Simulation summary

According to SCAN+rVV10, Cs2WOBr3Cl2 (Fmm2) (remark: doubtful: it includes the strain energy of another functional's geometry) has an energy of mixing from Cs2WOBr5 and Cs2WOCl5 in the I4mm structure of 4.174 meV/atom.